| Compound | Space group | System | Theory | Remark | Result |
|---|---|---|---|---|---|
| VSi2 | P6222 | free-standing 0.95 nm diameter [0001] nanowire, 36 atoms per repeat, as V12Si24 | RPBE on rescaled r2SCAN geometries | this method missed its lab check on elements' work functions | electron work function 4.24 eV |
| clean Rh(111) surface after uptake of 5.4 F atoms/nm² | - | 0.75 nm² cell | r2SCAN+rVV10 | r2SCAN+rVV10's magnetism here may be an artefact; this method missed its lab check on level shifts | E_vac − E_F 6.31 eV; change in surface work function compared with the surface before modification 1.07 eV |